Within rev-vdW-DF2, Sn-substituted RhAl(110) (one Al replaced in the terminating Al/Rh plane) is found to have a height of Sn above the clean surface's top atoms of 0.51 Å, a displacement of Sn from the lattice site of 0.51 Å, a distance from Sn to the nearest Rh of 2.70 Å, a distance from Sn to the nearest Al of 3.05 Å, a Bader charge of Sn of 0.41 e and a largest displacement of a host atom of 0.05 Å.
Sn in place of one Mo atom 0.7 Å below the Mo(111) surface was studied in rev-vdW-DF2, where its height of Sn above the clean surface's top atoms equals -0.21 Å, its displacement of Sn from the lattice site equals 0.51 Å, its distance from Sn to the nearest Mo equals 2.78 Å, its Bader charge of Sn equals -0.24 e and its largest displacement of a host atom equals 0.20 Å.